Task: estimate the r2SCAN+rVV10 result for the 57Fe Mössbauer spectrum of C11H6As2Fe3O9 in Cmc21, #36.
Answer: ⟨δ⟩ relative to α-Fe -0.22 mm/s